Crystal & Space group & System & Functional & Remark & Result \\
\hline
Mg$_{4}$Se$_{3}$O$_{5}$ & R3 & - & r²SCAN & - & formation energy -1.46 eV per atom \\
AcHgO$_{6}$I & P312 & ε$_{biax}$ = +2% in the (10$\bar{1}$0) plane & r²SCAN & without LO-TO splitting & highest zone-center phonon frequency 698 cm⁻¹ \\
ordered TiTa$_{0.5}$Nb$_{1.5}$ & Cmmm & same cell size and shape as Ti$_{2}$TaMo$_{3}$ & PBEsol & - & lowest optical phonon at the zone centre (negative if imaginary) 87.74 cm⁻¹ \\
Li$_{2}$SnGeSe$_{2}$S$_{2}$ & Fmm2 & - & AM05 & - & formation energy -0.69 eV per atom \\